We ran r2SCAN on CsCrTe2 (space group R3m) and found that its cell parameter a is 4.197 angstrom and its unit-cell edge length c is 25.91 angstrom.
When Cd replacing Si (Cd_Si) in C54-titanium disilicide (doped with 25% cadmium) is calculated with r2SCAN, the cell parameter a is 4.982 angstrom, the b-axis lattice constant is 8.478 angstrom, the unit-cell edge length c is 8.898 angstrom, the mean distance between the dopant and its 10 nearest neighbours is 2.776 angstrom and the volumetric strain based on volume per atom is 12.14 %.
When Y substituting for Zr in LiZrPdAl (space group F-43m) (1 in 8) is calculated with r2SCAN, the cell parameter a is 6.373 angstrom, the mean distance between the dopant and its 8 nearest neighbours is 2.815 angstrom and the volumetric strain based on volume per atom is 1.640 %.
When Ta replacing W (Ta_W) in WCrCo2 (space group P4/mmm) (1/8 substitution) is calculated with r2SCAN, the cell parameter a is 3.608 angstrom, the unit-cell edge length c is 3.614 angstrom, the mean distance between the dopant and its 12 nearest neighbours is 2.579 angstrom and the volumetric strain based on volume per atom is 0.518 %.
We ran r2SCAN on IrCo6Ni (space group P-6m2) and found that its cell parameter a is 5.061 angstrom and its unit-cell edge length c is 4.054 angstrom.
When WRh5 (space group P-62m) is calculated with r2SCAN, the cell parameter a is 4.718 angstrom and the unit-cell edge length c is 4.342 angstrom.
When Se substituting for Te (next to 2 In, 1 La and 3 Sr) in Sr2LaInTe4 (space group P2/m) (1 in 16) is calculated with r2SCAN, the cell parameter a is 7.984 angstrom, the b-axis lattice constant is 4.709 angstrom, the unit-cell edge length c is 8.288 angstrom, the mean distance between the dopant and its 6 nearest neighbours is 3.239 angstrom and the volumetric strain based on volume per atom is -0.980 %.
When MgMnBi2S4Br2 (space group C2/m) is calculated with HSE06 (remark: not the ground state), the cell parameter a is 12.79 angstrom, the b-axis lattice constant is 3.926 angstrom, the unit-cell edge length c is 9.603 angstrom, the mass per unit volume is 5.410 g/cc, the average nearest-neighbor distance ⟨dNN⟩ is 2.588 angstrom and the lattice angle β of the conventional cell is 91.80 °.
When S replacing F (S_F) in AuAgF6 (space group P312) (1/18 substitution) is calculated with HSE06, the cell parameter a is 5.521 angstrom, the unit-cell edge length c is 5.156 angstrom, the mean separation between the doped site and its nearest neighbour (NN) is 2.303 angstrom and the volumetric strain based on volume per atom is 2.909 %.
We ran r2SCAN on Cd replacing Ag (Cd_Ag) (site 7 of 8) in AuAg8In3 (space group P3m1) (1/32 substitution) and found that its cell parameter a is 3.052 angstrom, its unit-cell edge length c is 28.17 angstrom, its mean distance between the dopant and its 12 nearest neighbours is 3.023 angstrom and its volumetric strain based on volume per atom is 0.510 %.
When Ta replacing Mo (Ta_Mo) (site 2 of 2) in TiMoC (space group R3m) (1/8 substitution) is calculated with r2SCAN, the cell parameter a is 5.973 angstrom, the unit-cell edge length c is 14.86 angstrom, the mean distance between the dopant and its 3 nearest neighbours is 2.154 angstrom and the volumetric strain based on volume per atom is 0.843 %.
When Bi substituting for S (site 2 of 2) in 4H-ZnS (space group P63mc) (1 in 16) is calculated with r2SCAN, the cell parameter a is 3.832 angstrom, the unit-cell edge length c is 12.70 angstrom, the mean distance between the dopant and its 4 nearest neighbours is 2.595 angstrom and the volumetric strain based on volume per atom is 3.085 %.